Computed values

Al<sub>5</sub>PdNi<sub>4</sub> (space group P4/mmm) | r²SCAN | reflectance (450 nm): 46 % | reflectance (550 nm): 32 % | reflectance (633 nm): 34 % | reflectance (650 nm): 38 %
TaW2 (space group Fmmm) | r²SCAN | elastic constant (C44): 130 GPa | elastic constant (C55): 124 GPa | elastic constant (C66): 82.7 GPa
Ca<sub>2</sub>LiSi<sub>3</sub> (space group Pnnm) | r²SCAN | mean Bader basin volume (Li): 3.8 Å³ | mean Bader basin volume (Ca): 14.7 Å³ | mean Bader basin volume (Si): 31.9 Å³
Mg<sub>4</sub>Sc (space group I4/m) | r²SCAN | reflectance (450 nm): 69 % | reflectance (550 nm): 61 % | reflectance (633 nm): 61 % | reflectance (650 nm): 61 %
NbTe5 (space group Cmcm) | r2SCAN+rVV10 | calculated band gap: 0.00 eV
HgP<sub>2</sub> (space group Pna2<sub>1</sub>) | r²SCAN | bulk modulus: 63 GPa
Mg<sub>4</sub>Ag<sub>3</sub>KF<sub>12</sub> (space group Im-3) | HSE06 | calculated band gap: 4.59 eV
Sn<sub>8</sub>AgLa<sub>4</sub> (space group Pmm2) | r²SCAN | volume: 29.1 Å³/atom
zincblende CuBr | r²SCAN | mean Bader basin volume (Cu): 15.6 Å³ | mean Bader basin volume (Br): 29.6 Å³
VRb<sub>2</sub>Te<sub>2</sub>S (space group P-1) | r2SCAN+rVV10 | energy above hull: 68 meV/atom | cohesive energy: 3.51 eV/atom | density: 3.84 g/cm³ | formation energy with spin-orbit coupling: -1.064 eV/atom
Al<sub>3</sub>ZnPt<sub>4</sub>Ca<sub>2</sub> (space group P-4m2) | r²SCAN | mean Bader basin volume (Ca): 13.3 Å³ | mean Bader basin volume (Pt): 30.3 Å³ | mean Bader basin volume (Zn): 14.0 Å³ | mean Bader basin volume (Al): 7.4 Å³
Y<sub>7</sub>BCl<sub>12</sub> (space group R-3) | r2SCAN+rVV10 | plasma frequency: 0.97 eV | rms Fermi velocity: 1.90 ×10⁵ m/s | resistivity times mean free path: 114 ×10⁻¹⁶ Ω m² | lowest plasma frequency: 0.66 eV | highest plasma frequency: 1.40 eV | resistivity times mean free path along best axis: 61.4 ×10⁻¹⁶ Ω m²